DFT results

r²SCAN gives GaCd<sub>2</sub>AgSe<sub>2</sub>S<sub>2</sub> (Cm) a Fröhlich effective mass for holes of 0.60 m_e and an electron effective mass in the Fröhlich model of 0.14 m_e.